{"formula": "the first transition state in the aqueous cleavage of the Si-O bond of Si(OH)3-OSi(CH3)3 (a cluster model of a silylated oxide or low-k film) by HF2⁻", "case": "3 further explicit waters, etchant at 1 mol/L, associative path; at this point: Si-F forms and H transfer", "xc": "ωB97M-V/SMD//B3LYP-D4", "bond order (Wiberg) of the Si–O linkage to the departing fragment": 0.69, "partial charge on the central Si from IAO population analysis [e]": 1.93, "partial charge on the leaving oxygen from intrinsic atomic orbital analysis [e]": -0.96, "forming-bond Si–F Wiberg index": 0.08}
{"formula": "single iridium atom on the (100) face of iron", "xc": "r2SCAN+rVV10", "remark": "this method missed its lab check on metal adatoms", "adsorption energy referenced to the isolated gas-phase atom (negative if bound) [eV]": -7.246}
{"formula": "aqueous-phase scission of the gallium–nitrogen bond in GaCl2(H2O)-NHGa(OH)2(H2O) (a molecular model for GaN) by HCl", "case": "1 M pre-complexed etchant, +3 explicit H2O, new metal-ligand bond forms first", "xc": "PBE0-D3(BJ)/SMD//B3LYP-D4", "remark": "this method missed its lab check; includes the metal's uptake of water; the metal may hold too few waters; forms with a further bridge, which can be much lower, were left out", "G(reactant complex) − G(separated reactants) at 25 °C [kJ/mol]": -25.2, "G(TS1) − G(separated reactants) for Ga–Cl formation at 25 °C [kJ/mol]": 3.0, "Gibbs energy with respect to the infinitely separated reactants of the intermediate with the bond intact and a new group other than water coordinated to the metal at 25 °C [kJ/mol]": -37.2, "ΔG_TS2 relative to the free reactants (Ga-N breaking, T = 25 °C) [kJ/mol]": 33.9, "ΔGPC relative to isolated reactants (T = 25 °C) [kJ/mol]": -56.0}
{"formula": "NH2/NH-terminated β-Si3N4(0001) (6.0 and 6.0 nm⁻², respectively)", "case": "reaction N-SiH3* + N2H4 → N-SiH2(NHNH2)* + H2 (co-reactant's ligand exchange; following N-H* + SiH3(NiPr2) → N-SiH3* + HNiPr2; the grafted Si is bonded to one NH of the surface), simulation box cross-sectional area: 1.50 nm2", "xc": "HSE06-D3(BJ)//r2SCAN+rVV10", "remark": "the saddle covers only a later part of the step", "calculated E_gap (thin slab, incl. surface states, TS) [eV]": 4.44}
{"formula": "H_i near the interfaces of ZrO2 with a SiO2 interlayer on Si(001)", "case": "0.7 Å into the amorphous SiO2 from interface 1, the upper (001) face of Si against SiO2, bonded to 2 Si at charge +1, bonded to 1 Zr at charge -1", "xc": "r²SCAN", "remark": "one site in one model; shallow levels aren't counted; its depth differs with its charge", "most stable charge state over the full Si bandgap [e]": -1}
{"formula": "excess Nb atom in non-crystalline Mo2C", "case": "atom relaxed after insertion at the largest voids, unweighted mean over sites", "xc": "r²SCAN", "remark": "a learned potential made the glass", "atoms-in-molecules (AIM) charge on Nb in its relaxed site [e]": 1.15, "Nb Bader volume at the local minimum [Å³]": 13.4, "magnetic moment of Nb at rest [μ_B]": 0, "nearest-neighbor distance of Nb in the relaxed structure [Å]": 2.21}
{"formula": "indium gallium oxide (amorphous, 1 In per 2 Ga)", "case": "Ga atom (neighbours O at 1.92, 1.94, 2.00 and 2.01 Å; H at 1.56 Å; nearest metal Ga at 2.89 Å; 1.56 Å from the defect) at interstitial H (charge -1; as H on metal; nearest metals Ga at 1.6 Å, In at 2.5 Å, Ga at 2.7 Å, Ga at 2.8 Å and In at 3.5 Å)", "xc": "HSE06 on r2SCAN geometries", "remark": "such values missed their lab check; a learned potential made the glass; usually not the lowest form at this charge; includes a lasting rearrangement of the glass", "quadrupole interaction constant C_Q of the ⁷¹Ga nucleus [MHz]": -13.5, "asymmetry parameter η of the electric field gradient tensor": 0.61}
{"formula": "monolayer GaSe-type InTe on a polar monolayer of α-In2Se3-type Ga2Se3", "case": "√3×√3 on 2×2 cells, rotated by 30°, the polar layer strained to fit, the polar layer's dipole away from GaSe-type InTe, which lies on its sixfold side", "xc": "HSE06-D3(BJ) on r2SCAN+rVV10 geometries", "remark": "not checked against measurements", "ΔV (vacuum above minus vacuum below) [V]": -1.329}